Computed values

We ran DFT-PBEsol on orthorhombic Ag$_{2}$Cu$_{7}$NiPt$_{2}$ (No. 47) (12 GPa) (remark: doubtful: the average over energy may be far from the value at the Fermi level itself, and can even change the other way) and found that its near-Fermi-level density of states (DOS, window half-width ≈ 0.4 eV) is 0.446 states/eV per atom.
When trigonal CrN$_{3}$NbTi (No. 164) (uniaxial strain ε = +1.2% along [0001]) is calculated with RPBE, the near-Fermi-level density of states (DOS, window half-width ≈ 0.4 eV) is 0.443 states/eV per atom, the spin polarization near the Fermi level is 1.82 % and the highest spin moment of any atom is 2.331 μ_B.
We ran DFT-PBEsol on orthorhombic Co$_{2}$NiRuSi$_{8}$ (No. 65) and found that its near-Fermi-level density of states (DOS, window half-width ≈ 0.4 eV) is 0.333 states/eV per atom.
We ran DFT-PBEsol on hexagonal FeN$_{3}$Sr$_{3}$ (No. 176) (remark: not the ground state) and found that its near-Fermi-level density of states (DOS, window half-width ≈ 0.4 eV) is 0.332 states/eV per atom, its spin polarization near the Fermi level is 6.17 % and its highest spin moment of any atom is 1.460 μ_B.
We ran MS2 on trigonal Cr$_{2}$MoN$_{4}$W (No. 156) ((0001) biaxial strain, ε = +2.4%) and found that its near-Fermi-level density of states (DOS, window half-width ≈ 0.4 eV) is 0.644 states/eV per atom.
We ran BLYP on trigonal Mo$_{2}$N$_{3}$W (No. 164) and found that its near-Fermi-level density of states (DOS, window half-width ≈ 0.4 eV) is 0.469 states/eV per atom.
When Sr4Bi3 (I-43d) (+2.4% uniaxial strain along [111], other dimensions held) is calculated with DFT-PBE (remark: doubtful), the near-Fermi-level density of states (DOS, window half-width ≈ 0.4 eV) is 0.564 states/eV per atom.
When rhombohedral ClCu$_{2}$H$_{3}$O$_{3}$ (No. 166) (+2.4% biaxial strain in (10-10), no Poisson relaxation) is calculated with DFT-r2SCAN, the near-Fermi-level density of states (DOS, window half-width ≈ 0.4 eV) is 0.365 states/eV per atom, the strain energy per atom is 4.497 meV/atom and the average in-plane stress (tensile positive) is 3.213 GPa.